Calculated properties

Compound	Symmetry	Case	Theory	Remark	Result
Nd28C2O41	P-1	-	r2SCAN	-	volume 15.6 Å³/atom
Ba2WRe2O12	C2/c	-	PBEsol	-	net magnetic moment 0.00 μB/atom
ZrTiSi	P4/nmm	-	r2SCAN	-	volume 17.7 Å³/atom
ordered PbZr₀.₅Ti₀.₅O₄	P2/c	-	r²SCAN+rVV10	-	volume 12.3 Å³/atom
F₁₆Nb₆OSr₂	I4/m	-	r2SCAN	-	volume 14.7 Å³/atom
CuTe₈Ti₄	P3m1	-	r2SCAN	-	calculated band gap 0.00 eV
Cu3Sb	P-3	-	r2SCAN	-	bulk modulus 96 GPa
IrNb₇O₄₀ReTa₇	P1	-	r²SCANh	-	density 4.96 g/cm³; energy above competing phases 102 meV/atom
alpha-Cl₈Na₂Ti₃	-	neutral vacancy on the Ti sublattice	r²SCAN+U	-	change of the net moment by a vacancy 0.00 μB
PtTl₂	I4/mcm	(310) surface plane	r²SCAN+rVV10	-	surface energy 0.71 J/m2
CoGa₅Tm	P4/mmm	-	r2SCAN	4f moments left out	net magnetic moment 0.00 μB/atom
ordered Mg₀.₅Cd₀.₅Te	P4̄m2	-	HSE06	-	calculated band gap 1.97 eV
Sb₂Ta₃W₂	I4/mmm	-	r2SCAN	-	net magnetic moment 0.00 μB/atom
CoGe₂Th₂	C2/m	(112) surface plane	r2SCAN	-	work function 3.67 eV
Ge7SiO16	P2	-	r2SCAN	-	calculated band gap 4.38 eV
CaY14HfON15	P4/mmm	-	r²SCAN+D4	-	net magnetic moment 0.00 μB/atom
Ag₆CV₂	R3̄m	(0001) surface plane	r2SCAN	-	adsorption energy of O by r2SCAN 1.88 eV
Ca3Sn2As2Se2	R-3m	-	HSE06	-	calculated least direct gap 0.89 eV
GaAl3As4	P-43m	-	r2SCAN	-	density 4.09 g/cm³; energy above competing phases 3 meV/atom; cohesive energy 3.72 eV/atom
Cu₁₆Gd₇O₃₂Ta	P2	-	r²SCAN+U	-	density 7.60 g/cm³; energy above competing phases 31 meV/atom
Pt₄Re₃	P6₃/m	-	r2SCAN	-	bulk modulus 310 GPa
NaNbTe2	P63/mmc	elements: metals	r2SCAN	-	energy of the cheapest swap of two unlike atoms 3.96 eV
NaBaMnAlS4	I-4	-	HSE06	-	volume 24.0 Å³/atom
Sc4Hf3O12	P-1	-	r2SCAN	-	density 6.83 g/cm³; energy above competing phases 16 meV/atom; cohesive energy 7.46 eV/atom